Q: What does HISS give for a neutral vacancy on the O sublattice (V_O) (next to 2 Ge and 1 Pd) in a sheet of Pd2GeO6 (27-atom supercell)?
A: The calculated max. energy gap near EF is 2.629 eV and the calculated gap between the highest occupied and lowest unoccupied levels is 2.629 eV.

Q: What does GW (G0W0 from r²SCAN) give for MgZn5O6 (Pm)?
A: The calculated max. energy gap near EF is 2.717 eV and the calculated gap between the highest occupied and lowest unoccupied levels is 2.717 eV.

Task: estimate the DSH result for a neutral native Se interstitial (Se_i) in Na2CdSiSe4 (I-42m, No. 121) (32-atom supercell).
Answer: calculated max. energy gap near EF 3.094 eV and calculated gap between the highest occupied and lowest unoccupied levels 3.094 eV

Q: What does HSE06 give for a P dopant on an O site (P_O) (site 1 of 6) in Y4Zr3O12 (P-1, No. 2) (on 1 of 24 sublattice sites)?
A: The calculated max. energy gap near EF is 2.047 eV, the calculated gap between the highest occupied and lowest unoccupied levels is 1.730 eV, the net spin magnetic moment per cell is 1 μB and the largest local magnetic moment (spin contribution) is 0.430 μB.

Q: What does MS0 give for Cd substituting for Si in SrSiO3 (Pm-3m) (1 in 8)?
A: The calculated max. energy gap near EF is 1.798 eV and the calculated gap between the highest occupied and lowest unoccupied levels is 1.004 eV.

Q: What does evGW0@r²SCAN give for TiC2O6 (P21/c, No. 14)?
A: The calculated max. energy gap near EF is 4.540 eV and the calculated gap between the highest occupied and lowest unoccupied levels is 4.540 eV.

Task: estimate the RS-DDH result for a Hg dopant on an In site (Hg_In) (site 2 of 3) in In3Al5P6As2 (Pm, No. 6) (on 1 of 6 sublattice sites).
Answer: calculated max. energy gap near EF 1.440 eV and calculated gap between the highest occupied and lowest unoccupied levels 0.000 eV

Q: What does Hartree-Fock give for Bi substituting for Ru in Ba3CaRu2O9 (P63/mmc) (1 in 4) (remark: not the ground state)?
A: The calculated max. energy gap near EF is 9.771 eV and the calculated gap between the highest occupied and lowest unoccupied levels is 9.771 eV.

Task: estimate the r2SCAN result for a Si dopant on a Sb site (Si_Sb) (site 1 of 2) in B5P2AsSb2 (Imm2, No. 44) (on 1 of 10 sublattice sites).
Answer: calculated max. energy gap near EF 0.538 eV and calculated gap between the highest occupied and lowest unoccupied levels 0.000 eV

Task: estimate the HSE06 result for SrCa2Te3 (P-3m1, No. 164).
Answer: calculated max. energy gap near EF 2.357 eV and calculated gap between the highest occupied and lowest unoccupied levels 2.357 eV

Q: What does r2SCAN give for melilite-type Ba2CuGe2O7?
A: The calculated max. energy gap near EF is 1.401 eV and the calculated gap between the highest occupied and lowest unoccupied levels is 1.079 eV.

Task: estimate the PBEsol result for a Zn dopant on a Si site (Zn_Si) in ringwoodite (magnesium orthosilicate) (on 1 of 8 sublattice sites).
Answer: calculated max. energy gap near EF 4.506 eV and calculated gap between the highest occupied and lowest unoccupied levels 0.000 eV
In experiments on undoped Mg2SiO4 (forsterite, olivine, Pnma), the band gap is 8.8 eV (approximate).